Computed values

crystal & case & theory & remark & Ru-Cl distance in the transition state (breaking bond) [Å] & magnitude of the transition state's imaginary frequency (rigid slab) [cm-1] & net Bader charge on the adsorbate in the transition state [e] & zero-point correction to the forward barrier [eV] \\
\hline
the reaction RuCl2(CO)3* → RuCl(CO)3* + Cl* on Ru(0001) precovered with 15.7 Zn per nm² & 1.02 nm² cell & rev-vdW-DF2 & - & 3.09 & 52 & -1.15 & -0.04 \\
dissociation of adsorbed RuCl₂(CO)₃ into adsorbed RuCl(CO)₃ and Cl on the H-covered, Al-terminated RuAl(100) surface (13.0 H nm⁻²) & cell cross-section 1.07 nm^2 & rev-vdW-DF2 & the layer rearranges into a higher form than its reference, and a lower one may exist & 3.95 & 25 & -2.72 & -0.03 \\